Simulation summary

Task: estimate the GGA-PBEsol result for a neutral Hf-on-Ti antisite in ordered Hf₀.₅Ti₀.₅N [Pmmn] (simulation box of 32 atoms).
Answer: mean density of states in a window of roughly ±0.4 eV centred on EF 0.336 states/eV per atom

Task: estimate the GGA-PBE result for the (0 1 0) surface plane of Al₂GaP₂As [Imm2] (3.9 Å thick).
Answer: γ_surf 0.60 J m⁻²